ordered Ge₀.₇₅Si₀.₂₅O₂ (C2, monoclinic), +1% [100] uniaxial strain by DFT (PBE) → d_max from O to its first coordination shell 1.769 Å, strain averaged over the two transverse directions -0.197 %
BaCaZr2O6 (I-42m), on the lattice of SrCaZr2O6 by DFT (r2SCAN) → effective mass of electrons 0.99 m_0
Pt₂Co₃Mn₃ (P4mm, tetragonal), +1.2% [110] uniaxial strain by DFT (PBE) (remark: not the ground state) → magnetic moment per atom 2.1 Bohr magnetons per atom
ordered Sn₀.₁₂₅Ge₀.₆₂₅Si₀.₂₅ (R3m, rhombohedral) by DFT-LDA → DOS within ~0.2 eV of EF 0.038 states/eV per atom
berlinite (AlPO₄) (P3₁21, trigonal) by DFT (PBEsol) (remark: doubtful) → directional harmonic mean hole mass ⟨1/mh*⟩⁻¹ 3.735 m_0
FePt (Pm3̄m, cubic) by DFT (PBE) (remark: not the ground state) → DOS within ~0.2 eV of EF 1.340 states/eV per atom, average electron speed at the Fermi level 3.081 10⁵ m/s, spin polarization near EF -81.30 %, C11 114.2 GPa, C12 229.1 GPa, C44 78.93 GPa
monoclinic HfO₂, (001) in-plane biaxial strain of -1.5% by DFT (PBE) → mean in-plane stress (negative in compression) -6.272 GPa
zinc-blende ZnS (F-43m) by DFT (PBEsol) → energy relative to the P63mc (form 1) phase -1.49 meV atom⁻¹